CuF3 (R-3c, no. 167), S_F defect, 1-in-24 replacement / DFT-r2SCAN (remark: doubtful: the moment doesn't fit the electron count, so bands are partly filled on this k-mesh) / total spin magnetic moment of the cell 0.695 μB / maximum spin magnetic moment on a single atom 1.082 μB
Hf6C5O (C2/m, no. 12), (0 1 0)-oriented surface, film 14.6 angstroms in thickness / DFT-HSE06 / calculated Eg 0.0 eV